According to r2SCAN+rVV10, the reaction Ga(C2H5)2* → GaC2H5* + H* + C2H4(g) (β-hydride elimination; the group's β H atom goes to a surface In atom that is bonded to its site) at two bonded surface atoms (In-H and P-Ga(C2H5)2) on otherwise clean InP(110) surface (1.47 nm² cell) has a r(H-In), bond formed, in the product geometry of 1.73 Å.